DFT results

ScPt6Ag [P4/mmm], +0.8% biaxial strain in the (001) plane
functional: r2SCAN
a: 3.997 Å
c-axis lattice parameter: 7.921 Å
crystal density: 17.37 g/cm³
mean nearest-neighbour (NN) spacing: 2.806 Å
minimum first-shell distance around Sc: 2.799 Å
d_max from Sc to its first coordination shell: 2.826 Å

inverse spinel Ga2NiO4 [Imma]
functional: HSE06
max. atomic spin moment m_s: 1.698 Bohr magnetons
median optical transition energy: 10.99 eV

trigonal HfMgF6 [P-31c]
functional: HSE06
calculated electronic band gap: 10.12 eV

211 MAX phase AlTa2C
functional: PBEsol
atomic volume: 14.1 Å³/atom

orthorhombic C5H5Br2N [Pca21], at p = 4.5 GPa
functional: r2SCAN+D3(BJ)
d_max from N to its first coordination shell: 1.059 Å
relative change in volume ΔV/V_0: -17.28 %

monoclinic AlGa2In3P6 [Pm]
functional: r2SCAN
electron effective mass m*: 0.13 mₑ

tetragonal CuIrO4 [I41md]
functional: PBEsol+SOC
density of electronic states g(E) within roughly 0.4 eV on either side of the Fermi level: 0.598 states/eV per atom

Ir2Cu4Al9 [P-3m1]
functional: MS-PBEl
density of electronic states g(E) within roughly 0.4 eV on either side of the Fermi level: 0.201 states/eV per atom